defect complex of an oxygen vacancy and an added nitrogen atom near the a-Al₂O₃/a-InGaZn₄O₇ heterointerface, 2.2 Å from interface 1 on the amorphous InGaZn₄O₇ side by HISS (remark: one site in one model; the defect moves or rebonds away from this site; includes a wider rearrangement of the stack; the same calculation in HSE06 missed its lab check) => ε(+5/+4) − E_VBM, a-InGaZn₄O₇ 1.46 eV, ε(+4/0) − E_VBM, a-InGaZn₄O₇ 1.89 eV